Computed values

Within r²SCAN+rVV10, the reaction H2S(g) → S(surface) + H2(g) on S-adsorbed Cu(110) (θ = 2.8 S/nm², initially adsorbate-free surface) (0.72 nm² slab cell) (remark: this method missed its lab check) is found to have a ΔEr averaged over coverage from 0 to this value of -1.98 eV.

Within r²SCAN with semicore states, an O atom (bonded to 4 Ga at 1.85 to 2.15 Å) in amorphous Ga2O3 (defect-free, quenched sample 2) (remark: such values missed their lab check; a learned potential made the glass) is found to have a C_Q (e²qQ/h) of ¹⁷O of -1.84 MHz.

An O atom (bonded to 1 B at 1.38 Å and 2 Hf at 2.15 to 2.26 Å; bonded to the added B; 3.5 Å into the amorphous HfO2 from the electrode's outer plane) at interstitial B (2.4 Å into the amorphous HfO2 from the electrode's outer plane) in a stack of a-HfO2 between two TiN(001) contacts (5.2 extra O/nm²) was studied in r²SCAN ΔSCF (remark: atoms' shifts narrowly missed their lab check; one small model of the interface; the stack has a lower, rebuilt form; includes a wider rearrangement of the stack; the oxide's binding energies are probably too high), where its BE(O 1s) from the Fermi level after calibration against a single measured line equals 531.46 eV.

Within ωB97M-V//r²SCAN+rVV10, the reaction Zr(C2H5)2* + 2 F* → Zr vacancy + ZrF2(C2H5)2(g) at a top Zr atom (originally bonded to already come out onto the surface, 6.4 Å from its site, and has 6 F) on fluorinated monoclinic ZrO2(-111), with 18.0 F per nm² (in a rebuilt form of the surface, 1.33 nm² cell) (remark: not checked against measurements; the surface has many rebuilt forms, and lower ones may exist; the surface is metastable, as it has a lower form) is found to have an E_des(etch product) of 2.61 eV.

Within DD-PBE0 on HSE06 geometries, an Al–Ge defect pair (Al_Si–Ge_Si) in α-quartz SiO2 (P3221) (charge 0, spin 1/2, about C1 symmetry, nucleus: Al with 4 O at 1.69 to 1.84 Å, part of the defect, 1.84 Å from the atom with the most spin) (remark: HSE06, which gave the structure, may spread the hole too far) is found to have a ²⁷Al nuclear quadrupole coupling constant (NQCC) of 16.9 MHz and an atomic spin population (Voronoi partitioning) of -0.010 electrons.

Si on Al's site next to interstitial H in zinc-blende AlAs (F-43m) (in its lowest form at each charge) was studied in HSE06 (remark: not checked against measurements), where its triply degenerate eigenvalue of the elastic dipole tensor (q = 0, > 0 for dilatation of the crystal) equals -1.2 eV.

Within optB88-vdW//rev-vdW-DF2, CNH* → CN* + H* on Hf/N-terminated HfN(100) (remark: the same calculation in rev-vdW-DF2 missed its lab check; the program warned about an electronic state) is found to have a forward activation barrier from the adsorbed reactant of 0.84 eV.

the Cr–As pair (neutral atoms, isolated) (for the lowest-energy unrestricted determinant found) was studied in scalar-relativistic r²SCAN, where its twice the total spin projection (2S_z) at 0.25 Å equals 1, its twice the total spin projection (2S_z) at 0.3 Å equals 1, its twice the total spin projection (2S_z) at 0.35 Å equals 1, its twice the total spin projection (2S_z) at 0.4 Å equals 1, its twice the total spin projection (2S_z) at 0.45 Å equals 1 and its twice the total spin projection (2S_z) at 0.5 Å equals 1.

Within transition-state theory with Eckart tunneling on ωB97M-V//ωB97X-D3(BJ), the oxidative addition PtCl2(CO)2(g) + CH4(g) → PtH(CH3)Cl2(CO)2(g) (remark: this method missed its lab check on rates; may be far slower at low pressure) is found to have a log₁₀ of the rate coefficient in cm³ molecule⁻¹ s⁻¹ at 100 °C in the high-pressure limit of -42.5, a log₁₀ of the rate coefficient in cm³ molecule⁻¹ s⁻¹ at 200 °C in the high-pressure limit of -36.1, a log₁₀ of the rate coefficient in cm³ molecule⁻¹ s⁻¹ at 300 °C in the high-pressure limit of -31.9 and a log₁₀ of the rate coefficient in cm³ molecule⁻¹ s⁻¹ at 400 °C in the high-pressure limit of -29.0.

Within r²SCAN+rVV10, a substrate-free HfO2 film 8 cation layers thick, cut parallel to the (100) plane of the tetragonal P42/nmc crystal ((a, b, c) = (3.6, 3.6, 5.2) Å for indexing, bare slab in a (1 × 2) simulation cell) (remark: not checked against measurements; it may have no barrier to the lower form; only metastable) is found to have an ECoN in cation layer 1 (numbered from the side with the higher vacuum level) of 5.7, an ECoN in cation layer 2 (numbered from the side with the higher vacuum level) of 6.3, an ECoN in cation layer 3 (numbered from the side with the higher vacuum level) of 7.1, an ECoN in cation layer 4 (numbered from the side with the higher vacuum level) of 6.7, an ECoN in cation layer 5 (numbered from the side with the higher vacuum level) of 6.9 and an ECoN in cation layer 6 (numbered from the side with the higher vacuum level) of 6.5.

Within harmonic transition-state theory on rev-vdW-DF2, the surface reaction CoCl2(ads) + Al(ads) → AlCl(ads) + CoCl(ads) on Co(0001) (remark: this method missed its lab check on barriers; the saddle has no imaginary mode on a rigid slab; the saddle is only one stage's, and another may be higher; DFT didn't follow the whole path) is found to have a log10 of the forward rate constant in site⁻¹ s⁻¹ at 200 °C and unit coverages of 12.1, a log10 of the forward rate constant in site⁻¹ s⁻¹ at 300 °C and unit coverages of 12.2, a log10 of the forward rate constant in site⁻¹ s⁻¹ at 400 °C and unit coverages of 12.3 and a log10(k_rev/s⁻¹) at 300 °C, per site at unit coverages of 8.0.

Within r2SCAN, Ti on the Si site (Ti_Si) in beta-Si3N4 (total spin moment of 0 μB in the 0 charge state and 1 μB in the -1 charge state) is found to have a configuration coordinate displacement ΔQ for the 0/-1 transition of 1.12 amu^½ Å and a maximum atomic displacement between charge states 0 and -1 of 0.11 Å.

The removal of one surface atom as ZnBr2(g) on initially bare amorphous InGaZnO4, after replacing 1.7 O per nm² by 2 Br each (1.16 nm² cell) was studied in rev-vdW-DF2//r²SCAN+rVV10 (remark: not checked against measurements; an upper bound; one patch of a glass that a learned potential made), where its ΔE_removal at the most favorable site found, with any ligands drawn from the surface equals 2.69 eV.

single antimony adatom on suspended monolayer MoTe2 (1H polytype) without defects was studied in RPBE on r²SCAN+rVV10 geometries (remark: the same calculation in r2SCAN+rVV10 missed its lab check), where its binding energy at the most stable site, relative to the free atom (positive = bound) equals -0.02 eV and its saddle-point energy for permeation relative to the free atom equals 3.07 eV.

The reaction Si-O + HBr → Si-Br + H-O of one molecule with one Si-O bond in phosphosilicate glass (P/Si molar ratio 0.125, simulated as Si32P4O74) (representative scissile bond of 1.61 Å, attacked Si center 4-fold coordinated by O, departing O 2-fold by Si with a bond angle of 158°) was studied in PBE0-D3(BJ) on r²SCAN+rVV10 geometries (remark: barely checked against measurements; the glass is a bond-switching model; probably about 0.2 eV too low, to judge by coupled cluster on molecules), where its transition state energy ETS (referenced to the free gas and pristine glass) equals 1.93 eV and its barrier to reaction from the molecule's energetically most favourable state beside the bond equals 2.12 eV.

Within PBE0-D3(BJ), the gas-phase reaction Al(acac)Cl2 → Al(CH3)Cl2 + CH3C(O)CHCO (acac: acetylacetonate) (remark: the same calculation in ωB97M-V missed its lab check on main-group barriers; the saddle lies below the separated products; a bond opens before this saddle, over an unknown barrier) is found to have a ΔH‡(298 K), single step of 279.9 kJ/mol and an entropy change on activation at 298 K and 1 bar, one step of 8 J/(mol K).

Within DD-r²SCAN, Zn on Si's site next to a vacancy of Si in diamond cubic Si (Fd-3m) (in its lowest form at each charge) is found to have a P_min (q = 0), lowest principal value of the elastic dipole tensor Pij (P > 0 for expansion) of -22.5 eV, a median of the three elastic dipole tensor eigenvalues for the defect with charge 0 (positive when the crystal tends to expand) of -10.8 eV and an elastic dipole tensor, max. principal value (q = 0, > 0 for expansion) of -10.8 eV.

Within r2SCAN, the Fe (bcc) Sigma 11 CSL grain boundary (symmetric tilt, plane (332), rotation axis [1-10]) (remark: r2SCAN probably overstates its magnetism) is found to have a shortest Fe-Fe distance of 2.31 Å.

Mo(C6H6)2(g) + 24 H2O(g) → Mo(s) + 12 CO2(g) + 30 H2(g) was studied in rev-vdW-DF2 (remark: this method missed its lab check, putting depositions too far uphill), where its ΔE_elec of reaction equals 9.58 eV, its Gibbs free energy change at 200 °C for gaseous reactants and products each at 1 bar equals -4.26 eV, its Gibbs free energy change at 300 °C for gaseous reactants and products each at 1 bar equals -6.06 eV and its Gibbs free energy change at 400 °C for gaseous reactants and products each at 1 bar equals -7.95 eV.

Ca on the Al site (Ca_Al) in corundum (Al2O3) (q = -1, defect density 1×10²⁰ cm⁻³, without phonon-carrier scattering, orientational average) was studied in PBEsol (partly with r²SCAN force constants) + T-matrix and Boltzmann transport (remark: the same calculation in r2SCAN missed its lab check on dopants that give free carriers; the defect's scattering is probably a little low), where its lattice thermal conductivity κL at 200 K equals 50.5 W/m-K, its lattice thermal conductivity κL at 400 K equals 21.5 W/m-K and its lattice thermal conductivity κL at 600 K equals 14.4 W/m-K.

the In–W pair (neutral atoms, isolated) (head-on approach along the lowest potential curve found, at the stated c.m. energy) was studied in scalar-relativistic CCSD(T) (remark: not checked against measurements), where its r_min(E = 300 eV) equals 0.979 Å.

Within RPBE, the fcc iridium (111) junction with a 4-atomic-plane hcp rhenium (0001) liner (bottom to top, strain up to 1%, close-packed rows parallel, leads aligned) (remark: the same calculation in r2SCAN missed its lab check; an idealized interface) is found to have a work of adhesion between the Re and the upper Ir of 5.28 J/m2.

the wet-etch step in which aqueous HF cleaves the Si-H bond of SiGe (modeled as the cluster Si(GeH3)F2-H) (3 added explicit waters, c(etchant) = 1 mol/L, along the associative path) was studied in ωB97M-V/C-PCM//B3LYP-D4 (remark: this method missed its lab check), where its activation free energy at 25 °C (largest rise from the reactants or any earlier minimum) equals 60.6 kJ/mol and its log10 of the reaction rate per bond in 1/s from the Eyring equation at 25 °C with 1 M etchant equals 2.2.

Within optB86b-vdW, a parallel WS2 bilayer at 50% of the in-plane displacement from AbA BcB to AbA CaC (biaxial strain ε = +1%, site order: bottom to top, uppercase = anion) (remark: not checked against measurements; sensitive to the choice of valence shells) is found to have a ΔE relative to AbA BcB stacking of 15.16 meV per unit cell and a distance from the top atomic plane of the lower layer to the bottom atomic plane of the upper layer of 3.172 Å.